Computed values

Formula	Space group	Case	Method	Remark	ω_max(Γ) [cm-1]
BrGeH3	Cmc21, No. 36	-	HSE06+D3	without LO-TO splitting	2211
SnZnSSe	R3m	-	DFT-LDA	without LO-TO splitting	308
Al3Co2Ta	P4/mmm, No. 123	-	GGA-PBEsol	without LO-TO splitting	394
Cr7Al	I4/mmm	-	r2SCAN meta-GGA	doubtful: the cells may be in different spin or electronic states, so their differences needn't come from the stated change; without LO-TO splitting	412
CrMo2NRh	P4/mmm, No. 123	-	MACE-MPA-0 (machine-learned potential)	without LO-TO splitting	470
Zr2Pb	I4/mcm	-	PET-OMat-S (machine-learned potential)	without LO-TO splitting	218
C2H6Cd	P21/c, No. 14	4 GPa	r2SCAN+D3(BJ)	without LO-TO splitting	3193
Co3Hf2NiSi4	C222, No. 21	-	GGA-PBEsol	without LO-TO splitting	529
ordered ScSi0.25Ge0.75	Cm, No. 8	-	SevenNet-l3i5 (machine-learned potential)	without LO-TO splitting	299
Ru	-	-	DFT-LDA	without LO-TO splitting	269
Rb2HCl	P4/mmm	-	PET-OMAD-S (machine-learned potential)	without LO-TO splitting	396
As3Ba7N2	I4/mmm, No. 139	-	PET-MAD-S 1.6 (machine-learned potential)	without LO-TO splitting	218
BaSiF	R-3m	-	PET-MAD-S 1.6 (machine-learned potential)	without LO-TO splitting	360
AlIn3P2Sb2	Cm, No. 8	-	SevenNet-0 (machine-learned potential)	without LO-TO splitting	375
SrCd2N2	P-3m1	-	GGA-PBEsol	without LO-TO splitting	357
Pt6Se	R-3m, No. 166	-	SevenNet-0 (machine-learned potential)	without LO-TO splitting	142
Cd2Hg2SeTe3	P3m1, No. 156	-	MACE-MPA-0 (machine-learned potential)	without LO-TO splitting	158
CaCl6In	Fm-3m, No. 225	-	PET-MAD-S 1.6 (machine-learned potential)	without LO-TO splitting	313
Nb3Mo3GaGe	R3	-	GGA-PBEsol	without LO-TO splitting	274
GeRu3	Fm-3m, No. 225	-	GAM	without LO-TO splitting	228
Al5Pt3	C2/m, No. 12	-	PET-OMat-S (machine-learned potential)	without LO-TO splitting	377
Ca2O7Sb2	P21, No. 4	-	r2SCAN+D3(BJ)-ATM	without LO-TO splitting	799
Al2NiRu	P4/mmm, No. 123	-	GAM	without LO-TO splitting	376
Ga2Pu	P6/mmm, No. 191	-	r2SCAN meta-GGA	doubtful; without LO-TO splitting	221